{"compound": "Mn2FeNi", "space_group": "Pmm2", "method": "RPA@r²SCAN", "remark": "doubtful: it includes the strain energy of another functional's geometry", "alloy formation enthalpy from the Pmmn parent compounds MnFe and MnNi [meV atom⁻¹]": 1.980}